Simulation summary

According to r²SCAN+rVV10, Tl2GeS3 [#2] has a frequency of the highest phonon mode of 437 cm^-1, a highest zone-centre LO frequency of 437 cm^-1, a phonon band centre of 155 cm^-1, a Debye temperature from the mean phonon frequency of 297 K, a width of the largest phonon bandgap of 77 cm^-1 and a zero-point vibrational energy (ZPVE) of 28.8 meV/atom.
At the r²SCAN+U level, KCaUCl6 (potassium calcium uranium chloride) [#163] shows a frequency of the highest phonon mode of 276 cm^-1, a highest zone-centre LO frequency of 276 cm^-1, a phonon band centre of 134 cm^-1, a Debye temperature from the mean phonon frequency of 258 K, a width of the largest phonon bandgap of 35 cm^-1 and a zero-point vibrational energy (ZPVE) of 25.0 meV/atom.
According to r²SCAN+U, Cs3Mo4O4(PO4)3 [P1] has a frequency of the highest phonon mode of 1096 cm^-1, a highest zone-centre LO frequency of 1078 cm^-1, a phonon band centre of 412 cm^-1, a Debye temperature from the mean phonon frequency of 791 K, a width of the largest phonon bandgap of 252 cm^-1 and a zero-point vibrational energy (ZPVE) of 76.7 meV/atom.
According to DFT (r2SCAN), Ba2AuN2 (barium gold nitride) [#15] has a frequency of the highest phonon mode of 1338 cm^-1, a phonon band centre of 224 cm^-1, a Debye temperature from the mean phonon frequency of 429 K, a width of the largest phonon bandgap of 761 cm^-1, a zero-point vibrational energy (ZPVE) of 41.6 meV/atom and an isochoric specific heat capacity (298 K) of 0.220 kJ/(kg K).
According to DFT (r2SCAN), ZnSiTeO6 [P-31c] has a frequency of the highest phonon mode of 824 cm^-1, a phonon band centre of 450 cm^-1, a Debye temperature from the mean phonon frequency of 864 K, a width of the largest phonon bandgap of 30 cm^-1, a zero-point vibrational energy (ZPVE) of 83.8 meV/atom and an isochoric specific heat capacity (298 K) of 0.475 kJ/(kg K).
According to r²SCAN+rVV10, PO2F [#19] has a frequency of the highest phonon mode of 1428 cm^-1, a highest zone-centre LO frequency of 1428 cm^-1, a phonon band centre of 522 cm^-1, a Debye temperature from the mean phonon frequency of 1001 K, a width of the largest phonon bandgap of 193 cm^-1 and a zero-point vibrational energy (ZPVE) of 97.0 meV/atom.
According to r²SCAN+U, AgZnFeF6 (silver zinc iron fluoride) [#163] has a frequency of the highest phonon mode of 524 cm^-1, a highest zone-centre LO frequency of 524 cm^-1, a phonon band centre of 248 cm^-1, a Debye temperature from the mean phonon frequency of 476 K, a width of the largest phonon bandgap of 16 cm^-1 and a zero-point vibrational energy (ZPVE) of 46.1 meV/atom.
According to r²SCAN+rVV10, PtN2Se2 [#12] has a frequency of the highest phonon mode of 2398 cm^-1, a phonon band centre of 287 cm^-1, a Debye temperature from the mean phonon frequency of 550 K, a width of the largest phonon bandgap of 2162 cm^-1, a zero-point vibrational energy (ZPVE) of 53.3 meV/atom and an isochoric specific heat capacity (298 K) of 0.293 kJ/(kg K).
At the DFT (r2SCAN) level, MgIn2SnO6 (magnesium indium tin oxide) [#146] shows a frequency of the highest phonon mode of 659 cm^-1, a highest zone-centre LO frequency of 659 cm^-1, a phonon band centre of 353 cm^-1, a Debye temperature from the mean phonon frequency of 678 K, a width of the largest phonon bandgap of 24 cm^-1 and a zero-point vibrational energy (ZPVE) of 65.7 meV/atom.
At the DFT (r2SCAN) level, TlCd(NO2)3 [#146] shows a frequency of the highest phonon mode of 1383 cm^-1, a highest zone-centre LO frequency of 1383 cm^-1, a phonon band centre of 437 cm^-1, a Debye temperature from the mean phonon frequency of 839 K, a width of the largest phonon bandgap of 442 cm^-1 and a zero-point vibrational energy (ZPVE) of 81.3 meV/atom.
According to DFT (r2SCAN), bradleyite (Na3Mg(CO3)(PO4)) has a frequency of the highest phonon mode of 1595 cm^-1, a highest zone-centre LO frequency of 1595 cm^-1, a phonon band centre of 466 cm^-1, a Debye temperature from the mean phonon frequency of 893 K, a width of the largest phonon bandgap of 259 cm^-1 and a zero-point vibrational energy (ZPVE) of 86.6 meV/atom.
According to DFT (r2SCAN), Sr5Co2N4 (strontium cobalt nitride) [#130] has a frequency of the highest phonon mode of 718 cm^-1, a highest zone-centre LO frequency of 718 cm^-1, a phonon band centre of 234 cm^-1, a Debye temperature from the mean phonon frequency of 448 K, a width of the largest phonon bandgap of 247 cm^-1 and a zero-point vibrational energy (ZPVE) of 43.4 meV/atom.
At the r²SCAN+U level, double perovskite Mn2CrSbO6 shows a frequency of the highest phonon mode of 737 cm^-1, a highest zone-centre LO frequency of 733 cm^-1, a phonon band centre of 356 cm^-1, a Debye temperature from the mean phonon frequency of 683 K, a width of the largest phonon bandgap of 10 cm^-1 and a zero-point vibrational energy (ZPVE) of 66.2 meV/atom.
At the r²SCAN+U level, Sr2FeReO6 (strontium iron rhenium oxide) [#12] (remark: has imaginary modes; may be too low, without LO-TO splitting) shows a frequency of the highest phonon mode of 729 cm^-1.
According to r²SCAN+rVV10, Cs3Nb2Cl9 (cesium niobium chloride) [#194] (remark: may be too low, without LO-TO splitting) has a frequency of the highest phonon mode of 349 cm^-1.
According to DFT (r2SCAN), NZP-type CsHf2(PO4)3 has a frequency of the highest phonon mode of 1227 cm^-1, a phonon band centre of 469 cm^-1, a Debye temperature from the mean phonon frequency of 900 K, a width of the largest phonon bandgap of 360 cm^-1, a zero-point vibrational energy (ZPVE) of 87.3 meV/atom and an isochoric specific heat capacity (298 K) of 0.388 kJ/(kg K).